Computed values

V3W2Mo3(010) [Immm, No. 71], film thickness 10.9 Å; r²SCAN; surface energy 3.09 J/m²
Ti2V3Fe [R-3m, No. 166], neutral antisite Ti on the vanadium sublattice, 24 atoms per supercell, pure elements as reference; PET-OMat-S (machine-learned potential); defect formation energy 0.32 eV